DFT results

PET-OMAD-S+D3(BJ) (machine-learned potential) run on Cd2MgZnTe4 (space group No. 111) finished: mixing energy relative to CdZnTe2 and CdMgTe2 in the P-4m2 structure = 2.924 meV atom⁻¹